Computed values

When the As(F) defect in rhombohedral yttrium oxide fluoride (space group R-3m) is calculated with DD-RSH-CAM, the distance from the As atom to its nearest neighbour, Y (charge -1) is 2.58 Å, the displacement of the As atom from the lattice site (charge -1) is 0.21 Å, the distance from the As atom to its nearest neighbour, Y (charge -2) is 2.51 Å and the displacement of the As atom from the lattice site (charge -2) is 0.26 Å.